{"compound": "Mn6N", "space_group": "P-31m, No. 162", "system": "ε_biax = -1.6% in the (0001) plane", "method": "SevenNet-l3i5 (machine-learned potential)", "volume per atom [Å^3/atom]": 10.2}
{"compound": "ordered In0.5Al0.5BN2", "space_group": "I-42m, No. 121", "method": "PET-OMAD-S (machine-learned potential)", "volume per atom [Å^3/atom]": 9.0}
{"compound": "HfPdAgZn", "space_group": "F-43m", "method": "PET-OMAD-S (machine-learned potential)", "volume per atom [Å^3/atom]": 16.3}
{"compound": "ordered Sr0.5Ca0.5Al", "space_group": "Amm2, No. 38", "method": "HSE06", "volume per atom [Å^3/atom]": 30.3}
{"compound": "ordered AlP0.25As0.5Sb0.25", "space_group": "R3m, No. 160", "system": "+3% strain applied along the [0001] axis", "method": "SOGGA", "volume per atom [Å^3/atom]": 24.0}
{"compound": "MgAcSnBr", "space_group": "R-3m", "method": "r²SCAN+D3(BJ)", "volume per atom [Å^3/atom]": 32.8}
{"compound": "Hf2InC MAX phase", "space_group": "P63/mmc", "system": "at 8 GPa", "method": "MS0", "volume per atom [Å^3/atom]": 16.5}
{"compound": "WPtNi2", "space_group": "I-4m2, No. 119", "method": "vdW-DF3-opt2", "volume per atom [Å^3/atom]": 12.9}
{"compound": "CsAcTe2", "space_group": "R-3m", "method": "HISS+SOC", "volume per atom [Å^3/atom]": 46.1}
{"compound": "CsK2CeCl6", "space_group": "R3, No. 146", "method": "MACE-MPA-0 (machine-learned potential)", "volume per atom [Å^3/atom]": 38.7}
{"compound": "Cu2CdSnSSe3", "space_group": "Cm, No. 8", "system": "+1% strain applied along the [010] axis", "method": "HISS", "volume per atom [Å^3/atom]": 23.7}
{"compound": "CsCu", "space_group": "Pm-3m, No. 221", "method": "r2SCAN", "volume per atom [Å^3/atom]": 39.9}